crystal; space group; theory; remark; result
Mg3HgSe4; Cmmm; mBJ; doubtful; hole mass (harmonic mean over directions) 0.469 m_e
K2NaO9Ta3; P-3m1, trigonal; optB86b-vdW; doubtful; hole mass (harmonic mean over directions) 1.526 m_e
BiBrMgSe2; C2/m, monoclinic; mTASK; doubtful; hole mass (harmonic mean over directions) 1.151 m_e
HgMgTe5Zn3; R3m, rhombohedral; r2SCAN; -; hole mass (harmonic mean over directions) 0.253 m_e
ordered In0.5Al0.5Te; I4/mcm, tetragonal; r2SCAN; -; "hole mass (harmonic mean over directions) 0.354 m_e; shear modulus (Hill average) 12.09 GPa; Young's modulus (Hill average) 29.31 GPa; Poisson's ratio (Hill average) 0.212; longitudinal speed of sound in a polycrystal 2.541 km/s"
Al2SSe3Zn; Cm, monoclinic; r²SCAN+D3(BJ); doubtful; hole mass (harmonic mean over directions) 0.703 m_e
AsN3Y4; Pm-3m, cubic; HSE06; doubtful: the gap is so narrow that the bands may be inverted; hole mass (harmonic mean over directions) 0.111 m_e
Ga2S5Zn2; P-3m1, trigonal; rVV10; -; "hole mass (harmonic mean over directions) 0.754 m_e; shear modulus (Hill average) 23.97 GPa; Young's modulus (Hill average) 61.70 GPa; elastic constant C11 111.5 GPa; elastic constant C12 44.50 GPa"